Calculated properties

Crystal & Space group & Method & Result \\
\hline
CePdSn & No. 62 & r2SCAN meta-GGA & zz component of the Pd electric-field-gradient tensor in its principal axis system 6.24 ×10²¹ V/m²; Pd quadrupolar asymmetry parameter ηQ 0.36; size of the Pd NMR quadrupolar coupling CQ 99.5 MHz; Pd NQR frequency ν_NQR (highest line) 29.2 MHz; zz component of the Sn electric-field-gradient tensor in its principal axis system 9.57 ×10²¹ V/m²; Sn quadrupolar asymmetry parameter ηQ 0.05 \\
Ba2RhSb & No. 38 & r2SCAN+rVV10 & nearest-neighbour bond length d(Rh–Sb) 2.65 angstrom; nearest-neighbour bond length d(Ba–Sb) 3.30 angstrom; nearest-neighbour bond length d(Ba–Rh) 3.32 angstrom \\
Y3Sc2Sb3 & No. 193 & r2SCAN+rVV10 & relative change in magnetic moment per unit volumetric strain, (dM/M)/(dV/V) 2.52; bulk modulus B 73.9 GPa \\
Ba2In2Si3O10S & No. 29 & r2SCAN meta-GGA & electron occupation of the 5p subshell per barium atom 5.9; barycentre of the filled part of the Ba 5p band referenced to the valence band edge Ev -10.57 eV; electron occupation of the 5s subshell per indium atom 0.6; barycentre of the filled part of the In 5s band referenced to the valence band edge Ev -5.37 eV; electron occupation of the 5p subshell per indium atom 0.9; barycentre of the filled part of the In 5p band referenced to the valence band edge Ev -4.16 eV \\
In15Sn4Bi & No. 123 & r2SCAN meta-GGA & N(EF) 0.48 per eV per atom \\
Na2MnHf2Se6 & No. 12 & r2SCAN+rVV10 & magnetization M 0.00 μ_B/atom \\
YMg5 & No. 189 & r2SCAN meta-GGA & average QTAIM charge of Y 0.96 e; average QTAIM charge of Mg -0.11 e \\
YSc2Sb & No. 63 & r2SCAN+rVV10 & average QTAIM charge of Y 1.48 e; average QTAIM charge of Sb -2.27 e \\